Calculated properties

La9Al5S21 (R3)
functional: r2SCAN
optical permittivity ε_opt: 6.07
lowest Γ-point optical vibrational wavenumber: 40 cm^-1
highest zone-centre vibrational frequency including the LO shift: 494 cm^-1
average polar-mode frequency ⟨ω⟩: 127 cm^-1

orthorhombic Gd2CuTiO6 (Pmc21, #26)
functional: HSE06, on the structure from r2SCAN+U
optical permittivity ε_opt: 4.19

rhombohedral Sn3GeS4 (R3, #146)
functional: r2SCANh
optical permittivity ε_opt: 9.21
lowest Γ-point optical vibrational wavenumber: 35 cm^-1
highest zone-centre vibrational frequency including the LO shift: 309 cm^-1

rhombohedral BeGaAsTe (R3m, #160)
functional: r2SCAN
optical permittivity ε_opt: 9.21